At the r2SCAN level, LaCuSi in P63/mmc shows a volumetric mass density of 5.95 g/cm3, an energy above the convex hull of competing phases of -42 meV/atom, a cohesive energy per atom of 4.84 eV per atom and a DOS(EF) of 0.25 per eV per atom.
At the r2SCAN+rVV10 level, CaPt2Ge2 in I4/mmm (no spin) shows a formation energy from the elements of -0.77 eV per atom.
According to r2SCAN, Cu9Al4 in P-43m has a net spin moment of 0.00 μB per atom.
At the r2SCAN level, CsGaH2 in Pnma shows a formation energy from the elements of -0.33 eV per atom.
At the r2SCAN+rVV10 level, rubidium germanium iodide (RbGeI3) in P212121 shows a formation energy from the elements of -0.89 eV per atom.
According to our DFT code (LDA, rigid bands), Cl|Si1Ge2Si2|NC at +1% strain with 24.5×10¹² holes per cm² has a Stark shift ΔEg of 67 meV.
At the VASP (PBE) level, ⅓ As + ⅓ Br + ⅓ H on Ge(111) at +0.5% strain (remark: counted from the hydrogen-terminated face) shows a change in surface stress (Δf) of 0.962 N/m.
According to r2SCAN+rVV10, NaErMgCl6 in C2 has a volumetric mass density of 3.19 g/cm3.